crystal, symmetry, system, functional, magnetic moment [μB per atom]
tetragonal MnFeSe2, No. 115, "two-dimensional structure, 4 layers thick", rev-vdW-DF2, 0.7
hexagonal Mn3Sn, No. 194, -, DFT-r2SCAN, 2.1
tetragonal Mn2PdNi(110) slab, No. 123, thickness t = 8.1 Å, DFT-PBEsol, 2.2
monoclinic NiCu(100) slab, No. 12, thickness t = 8.1 Å, DFT-PBEsol, 0.2
CoNiCu, P3m1, "(11-20) surface, 3.8 Å film", DFT-PBE, 0.9
cubic Ni(001) slab, No. 225, thickness t = 15.8 Å, DFT-PBE, 0.7
tetragonal rutile VO2(001) slab, -, thickness t = 4.2 Å, AM05, 0.1
Ni2Cu3, -, "slab cut parallel to the (001) plane, film thickness ~12 Å, {110}-oriented with respect to the parent cubic axes, Rh in place of the outermost Cu", DFT-PBEsol, 0.2
Co, -, "slab cut parallel to the (0001) plane, t ≈ 14 Å, outermost Co atoms replaced with Ag", DFT-PBE, 1.1
trigonal FeCo2(0001) slab, No. 164, thickness t = 6.1 Å, PBE+D2, 2.0
rhombohedral Fe3Co2(0001) slab, No. 166, thickness t = 12.3 Å, DFT-r2SCAN, 2.4
B2 CoFe(110) slab, No. 221, thickness t = 5.9 Å, DFT-PBEsol, 2.3
hexagonal Fe3Ge(0001) slab, No. 194, thickness t = 6.1 Å, DFT (LDA), 1.3
orthorhombic MnCoSi(100) slab, No. 62, thickness t = 5.6 Å, DFT-PBEsol, 1.3
elpasolite Rb2NaCoF6(110) slab, -, thickness t = 6.1 Å, DFT-PBE, 0.4
MnSnCl6, R3, -, rev-vdW-DF2, 0.6